Q: What does ωB97M-V//ωB97X-D3(BJ) give for the reaction SnCl₃(OH)(g) + e⁻ → SnCl₂(OH)⁺(g) + Cl(g) + 2e⁻ (remark: not checked against measurements)?
A: The 0 K thermochemical threshold energy is 12.09 eV.

Task: estimate the r2SCAN result for a Zn atom (bonded to 5 O; 3.95 Å from the defect) at an O vacancy (charge +2; the missing O was bonded to 1 In and 2 Ga; nearest metals Ga at 2.2 Å, In at 2.6 Å, Ga at 3.0 Å, Zn at 3.4 Å and In at 3.5 Å) in amorphous indium gallium zinc oxide with an atomic ratio of In:Ga:Zn = 1:3:2 (remark: such values missed their lab check; a learned potential made the glass; includes a lasting rearrangement of the glass).
Answer: C_Q(⁶⁷Zn) -25.5 MHz and asymmetry parameter η of the electric field gradient tensor 0.58

Q: What does r2SCAN+rVV10 give for an isolated AlN(11-20) slab of 10 cation planes built from the P6_3mc wurtzite phase (H₂O adsorbed on both faces, 4 per 27 Å² on each) (remark: the same calculation in HSE06 missed its lab check; some molecules are loosely bound and turn easily; sensitive to the arrangement of H; the k-mesh can miss a band edge)?
A: The bulk-referenced ionization potential (average of the two surfaces) is 7.14 eV.

Task: estimate the scalar-relativistic PBE0 result for an isolated neutral P–K atom pair (zero of energy at infinitely separated atoms, lowest electronic state obtained) (remark: not checked against measurements).
Answer: pair interaction energy at an interatomic distance of 0.45 Å 923.6 eV, pair interaction energy at an interatomic distance of 0.5 Å 691.0 eV, pair interaction energy at an interatomic distance of 0.6 Å 418.1 eV, pair interaction energy at an interatomic distance of 0.7 Å 275.2 eV, pair interaction energy at an interatomic distance of 0.8 Å 188.1 eV and pair interaction energy at an interatomic distance of 0.9 Å 127.5 eV

Q: What does RPBE ΔSCF on r2SCAN+rVV10 geometries give for a surface Si atom (bonded to 4 Ni and Si, and to N of the adsorbate; level with the adsorbate-free surface's top heavy atom) beside intact adsorbed HNEt2 on clean NiSi(010) slab (Miller indices referred to the Pnma cell with b shortest) (surface coverage 0.89 nm⁻²) (remark: its lab check passed, but had no case like this; the thin slab distorts; the surface is metastable, as it has a lower form)?
A: The silicon 2p3/2 electron binding energy below the Fermi level after calibration against a single experimental peak is 99.88 eV and the ΔBE(Si 2p3/2) vs. the substrate peak is 0.21 eV.

Q: What does transition-state theory on RPBE with r2SCAN+rVV10's prefactor give for a single Cu adatom on Mo(110) covered by one pseudomorphic Ta layer (remark: not checked against measurements; the added element's arrangement is assumed)?
A: The hopping rate per path in the easiest direction at 25 °C is 8.8e+07 s⁻¹, the hopping rate per path in the easiest direction at 100 °C is 6e+08 s⁻¹, the hopping rate per path in the easiest direction at 250 °C is 5.3e+09 s⁻¹ and the hopping rate per path in the easiest direction at 400 °C is 1.8e+10 s⁻¹.

Q: What does ωB97M(2)//PBE0-D3(BJ) give for the gas-phase reaction [Ga(SMe)3]2 → 2 Ga(SMe)3 (remark: not checked against measurements)?
A: The ΔH_diss(298 K) is 121.5 kJ mol⁻¹.

Task: estimate the r2SCAN result for the (211) surface of ZrC in Fm-3m (15.4 Å slab, relaxed in the 1×1 cell, a cut that shares one atomic plane's atoms between the two sides, with C outermost on one side and Zr on the other) (remark: may depend on the slab's thickness; a molecule has left the face, so the crystal has begun to decompose; r2SCAN probably overstates the clean faces' magnetism).
Answer: work function φ (on the side cut with C outermost) 4.17 eV and work function φ (on the side cut with Zr outermost) 3.12 eV

Task: estimate the HSE06 result for a defect pair of F substituting for C and P substituting for Si (F_C–P_Si) in 4H-SiC (most stable configuration of each charge state) (remark: not checked against measurements).
Answer: relaxation volume in charge state 0 5.5 Å3, formation energy sensitivity to equibiaxial tensile strain in the (001) plane for the defect with charge 0, ∂E_form/∂ε 52 meV/%, lowest slope of formation energy vs. tensile strain among defect orientations, uniaxial stress along [100], charge 0 -63 meV/% and rate of change of the formation energy with uniaxial-stress tensile strain along [100], q = 0, highest value over orientations 171 meV/%

Task: estimate the HSE06 ΔSCF on r2SCAN geometries result for Sn substituting for In (Sn_In) in bixbyite In₂O₃ (charge +1, on the In site with 6 O at 2.18 Å, atom: O with 1 Sn at 2.09 Å and 3 In at 2.17 to 2.27 Å, 2.1 Å from the defect) (remark: such values missed their lab check).
Answer: O 1s BE shift vs. pristine crystal 0.70 eV

Task: estimate the scalar-relativistic r2SCAN result for an isolated neutral Sn–W atom pair (lowest electronic state found, positive when W carries the partial positive charge).
Answer: dipole moment with the atoms 0.4 Å apart 0.57 D, dipole moment with the atoms 0.45 Å apart 2.80 D, dipole moment with the atoms 0.5 Å apart 1.40 D, dipole moment with the atoms 0.6 Å apart 4.97 D, dipole moment with the atoms 0.7 Å apart 5.16 D and dipole moment with the atoms 0.8 Å apart 5.14 D

Task: estimate the RPBE on r2SCAN geometries result for the complex stacking fault on (111) in Cu3Au in Pm-3m (with a shift of 1/6[11-2]) (remark: the same calculation in r2SCAN missed its lab check).
Answer: fault energy per unit area 120 mJ/m²

Q: What does ωB97M-V//ωB97X-D3(BJ) give for the gas-phase ion-pair formation e⁻ + GeMe3Cl → GeMe2Cl⁺ + CH3⁻ + e⁻ (remark: not checked against measurements)?
A: The 0 K thermochemical threshold energy is 10.25 eV.

Q: What does dielectric-dependent range-separated hybrid r2SCAN give for Ni_i (intralayer) in free-standing monolayer 2H-MoS₂ (remark: a further charge may be stable)?
A: The equilibrium charge state at midgap is 0.00 e, the upper end of the range of stable charges is 1 e and the most negative stable charge state is 0.00 e.

Task: estimate the rev-vdW-DF2//r2SCAN+rVV10 result for the removal of one surface atom as AlCl(g) on clean Al(100) surface after uptake of 3.1 Cl atoms/nm² (1.27 nm² surface cell) (remark: not checked against measurements; a rebuilt layer, which a real surface needn't reach; an upper bound).
Answer: E_removal (easiest site found, any ligands from the surface) 1.84 eV

Q: What does PBEsol on HSE06 geometries give for a vacancy of Si next to interstitial H in α-quartz SiO2 in P3221 (charge -2, spin 1/2, about C1 symmetry, nucleus: O with 1 Si at 1.64 Å, with the most spin)?
A: The isotropic part of the ¹⁷O hyperfine tensor is -25.7 MHz, the ¹⁷O axial hyperfine parameter b with A∥ = a + 2b is -118 MHz, the ¹⁷O quadrupole coupling constant is -11.2 MHz and the local spin population from Voronoi analysis is 0.775 electrons.